DFT results

## clean (110) facet of Mo, reaction InMe3 → InMe2* + Me* (InMe3 = trimethylindium) at a full inhibitor layer of butanethiol (bound by BuSH → C4H9S* + ½ H2; 5.9 per nm²), 1.54 nm² of surface per supercell
optB88-vdW//r2SCAN+rVV10 results
remark: not checked against measurements; the inhibitors move aside, over an unknown barrier
E(adsorbed products) − E(separated reactants): 1.58 eV

## unpassivated Ru(0001) surface, reaction Co(C5H5)(CO)* → Co(C5H5)* + CO* (further dissociation; following CoCp(CO)2 → Co(C5H5)(CO)* + CO*; the grafted Co is bonded to three Ru of the surface), slab model with a 1.01 nm² lateral cell
rev-vdW-DF2//r2SCAN+rVV10 results
remark: not checked against measurements
reaction energy: 0.22 eV